According to PET-MAD-S 1.6 (machine-learned potential), Hf3Nb5C2N6 in Amm2 (remark: doubtful: the cell and its end members may not have kept one structure) has an energy of mixing from Hf3Nb5N8 and Hf3Nb5C8 in the Amm2 structure of -24.84 meV/atom.